bare W(110) surface, band of the skeletal bend at C bonded to O, Ru and two W (mixed with the symmetric Ru-C stretch of CH2 bonded to C and Ru; 2 modes per cell) at the reacting site after the step Ru(dmbd)(CO)3 → Ru(dmbd)(CO)2* + CO* (dmbd = 2,3-dimethylbutadiene), 1.1 nm² per periodic cell / DFT-PBEsol (remark: such values missed their lab check in r2SCAN+rVV10; the product may have lower forms) / intensity-weighted band center in the harmonic approximation: 381 1/cm
Mo2C (Pbcn), V migration by the vacancy mechanism, on Mo's site, paired with a vacancy of Mo, axes a < c < b / PBEsol on r²SCAN geometries (remark: not checked against measurements; a structure wasn't relaxed in its final electronic state; activation energies built on it missed their lab check) / migration energy along [001]: 2.66 eV / upper bound on E_m for in-plane migration in (010): 2.68 eV / upper limit on the migration energy for diffusion in all three dimensions: 2.78 eV / highest saddle-point energy for solute jumps, relative to the most stable solute–vacancy pair: 2.49 eV
orthorhombic Hf₀.₅Zr₀.₅O₂(100) film on an amorphous SiO₂ substrate, O atom (bonded to 1 Si at 1.65 Å, 1 Zr at 2.07 Å and 1 Hf at 2.47 Å; 3.6 Å from the defect's centre; at the interface) at an O vacancy with added 2 H (charge +2; 0.7 Å into the amorphous SiO2 from the interface) in a stack / PBEsol ΔSCF on HSE06 geometries (remark: atoms' shifts narrowly missed their lab check; one small model of the interface; the alloy is an ordered stand-in; includes a wider rearrangement of the stack) / ΔBE O 1s vs. the mean reference line in pristine orthorhombic Hf₀.₅Zr₀.₅O₂: 1.00 eV / initial-state part of the O 1s shift relative to the mean line inside the orthorhombic Hf₀.₅Zr₀.₅O₂ without the defect: 0.50 eV / final-state term of ΔE_B(O 1s) relative to the mean E_B inside defect-free orthorhombic Hf₀.₅Zr₀.₅O₂: 0.50 eV
reactant complex of the gas-phase abstraction Rh(EtCp)(CO)2 + H → Rh(cyclo[C(CH2CH2)CHCHCHCH])(CO)2 + H2, spin multiplicity 2 / r²SCAN-D4//ωB97X-D3(BJ) (remark: not checked against measurements) / 298 K enthalpy referenced to the isolated reactants: -116.3 kJ/mol
Si₂N₂O (amorphous, surface groups per nm²: 1.7 NH₂, 3.4 OH, 3.4 NH), etch step (*NH)(*O)Si(OH)2 + H2O(g) + H2O(g) → (*O)Si(OH)3 + *NH2 + H2O(g) (H2O breaking the Si-N back bond, with a second H2O as the proton's relay; once the site has reacted with 1 H2O), initial coordination shell of the reacting Si: 3 O at 1.62, 1.63 and 1.66 Å plus 1 N at 1.71 Å, scissile bond 1.71 Å, supercell area 1.18 nm² / transition-state theory on RPBE//r²SCAN+rVV10 (remark: r2SCAN+rVV10 missed its lab check on barriers; a higher saddle may lie on the way; its edge-sharing tetrahedra may be unusually reactive; one patch of a glass that a learned potential made; one site of one small amorphous model; the surface is metastable, as it has a lower form) / log10 of the rate constant in s⁻¹ for passage from the adsorbed state through the TS at 25 °C: -23.5 / log10 of the rate constant in s⁻¹ for passage from the adsorbed state through the TS at 250 °C: -8.3 / log10 of the rate constant in s⁻¹ for passage from the adsorbed state through the TS at 600 °C: -0.3
a-In-Ga-O (cation ratio In:Ga = 1:2), Ga atom (bonded to 4 O; 3.34 Å from the defect) at an O vacancy (charge 0; the missing O was bonded to 2 In and 1 Ga; nearest metals Ga at 1.4 Å, In at 2.1 Å, In at 2.5 Å, Ga at 2.9 Å and Ga at 3.3 Å) / LAK on r²SCAN geometries (remark: such values missed their lab check; a learned potential made the glass) / ⁷¹Ga quadrupole coupling constant (C_Q): 22.5 MHz
hexagonal MoTe₂, Li_Mo / r²SCAN+rVV10 (remark: the spin is unsure) / number of unpaired spins in charge state 0: 1 / number of unpaired spins in charge state -3: 2 / μ_Li in the PAW sphere at defect charge state q = 0: 0.00 μB / μ_Li in the PAW sphere at defect charge state q = -3: 0.00 μB
gas-phase ligand exchange Sb(N(CH3)2)3 + Zn(C2H5)2 → Sb(N(CH3)2)2(C2H5) + Zn(N(CH3)2)(C2H5) / transition-state theory with Eckart tunneling on PW6B95-D3(BJ)//ωB97X-D3(BJ) (remark: not checked against measurements) / log₁₀ of the rate coefficient in cm³ molecule⁻¹ s⁻¹ at 100 °C in the high-pressure limit: -23.0 / log₁₀ of the rate coefficient in cm³ molecule⁻¹ s⁻¹ at 200 °C in the high-pressure limit: -21.7 / log₁₀ of the rate coefficient in cm³ molecule⁻¹ s⁻¹ at 300 °C in the high-pressure limit: -20.9 / log₁₀ of the rate coefficient in cm³ molecule⁻¹ s⁻¹ at 400 °C in the high-pressure limit: -20.2